Calculated properties

Formula  Space group  Case  Functional  Remark  Result
monoclinic thallium(I) hexafluoroantimonate (TlSbF6)  C2/m, monoclinic  (100) face, 3.8 Å thick layer  HSE12s  -  ionization energy 9.56 eV
rhombohedral Sc3In3TiSe8  R-3m, rhombohedral  phosphorus incorporated on the selenium sublattice (PSe) (next to 2 Sc and 1 Ti), 12.5% P doping  AM05  -  calculated gap between filled and empty levels 0.000 eV
hexagonal Au3Cu3Ga (0001)  P6_3/m, hexagonal  9.0 Å thick layer  r²SCAN  -  work function 5.05 eV
hexagonal close-packed nickel  -  palladium substitutional (PdNi), 1-in-36 replacement  r²SCAN+rVV10  -  density of states within about 0.4 eV of the Fermi level 1.377 states/eV per atom; spin polarisation near the Fermi level -78.04 %; net spin moment of the cell 24.31 μB; largest spin moment on one atom 0.762 μB
tetragonal ScSbTe  I4/mmm, tetragonal  neutral nitrogen interstitial (N_i), 30-atom supercell, referenced to the pure elements  HSE06  doubtful: it includes the strain energy of another functional's geometry  formation energy 1.84 eV
trigonal ordered NbMoS1.5Se2.5  P3m1, trigonal  arsenic incorporated on the selenium sublattice (AsSe) (site 2 of 5), 1-in-15 replacement  r²SCAN+SOC  -  density of states within about 0.4 eV of the Fermi level 0.544 states/eV per atom
monoclinic Cd3S2Se (010)  Cc, monoclinic  10.9 Å thick layer  TM  -  ionization energy 5.85 eV
rhombohedral Sr2ScBiO6  R-3, rhombohedral  -  HSE06  -  calculated widest gap near the Fermi level 3.768 eV; calculated gap between filled and empty levels 3.768 eV